Calculated properties

At the GGA-PBEsol level, K2Sn4SeS7 (P1) shows a hole eff. mass (directional harmonic avg.) of 2.209 m_e. At the LMBJ level, Li7TaO6 (R3) (+1.5% shear strain between [11-20] and [1-100]) (remark: doubtful) shows a hole eff. mass (directional harmonic avg.) of 1.899 m_e. At the r²SCAN level, tetragonal AlGaS₂Te (P4₃) shows a hole eff. mass (directional harmonic avg.) of 1.707 m_e and an energy relative to the Pmm2 ordering of 0.237 meV/atom. At the GGA-PBEsol level, tetragonal ZnPb₄S₃Se₂ (I4/mmm) (remark: doubtful) shows a hole eff. mass (directional harmonic avg.) of 0.415 m_e. According to rMS-RPBEl, Cu3AgNb4O12 (P1) (at 5 GPa) has a hole eff. mass (directional harmonic avg.) of 2.387 m_e. According to GGA-PBEsol, cubic Rb₃TaTe₄ (I-43m) ((001) in-plane biaxial strain of +3.6%, no out-of-plane cell relaxation) has a hole eff. mass (directional harmonic avg.) of 0.841 m_e, an E(ε) − E(0) of 9.131 meV/atom and a mean biaxial stress (tension positive) of 0.919 GPa. According to GGA-PBEsol, monoclinic ordered NaLiMg₀.₅Zn₀.₅Te₂ (Cm) (uniaxially strained by +3.6% along [010]) has a hole eff. mass (directional harmonic avg.) of 0.494 m_e, an E(ε) − E(0) of 4.249 meV/atom and a uniaxial tensile stress (negative in compression) of 1.415 GPa. At the HSE06+D3 level, orthorhombic SeO₂ (P2₁2₁2₁) (pressure: 2 GPa) (remark: doubtful) shows a hole eff. mass (directional harmonic avg.) of 4.607 m_e. According to HSE, Ag3HfF7 (R3m) (remark: doubtful) has a hole eff. mass (directional harmonic avg.) of 3.996 m_e. At the DFT-LDA level, rocksaline MgMoN₂ (+1.5% equibiaxial strain in (0001)) shows a hole eff. mass (directional harmonic avg.) of 0.390 m_e. According to TPSS, orthorhombic CsScTe₂ (Ama2) (remark: doubtful) has a hole eff. mass (directional harmonic avg.) of 1.745 m_e. At the r²SCAN level, Li2AlGaTe4 (Pc) shows a hole eff. mass (directional harmonic avg.) of 0.417 m_e.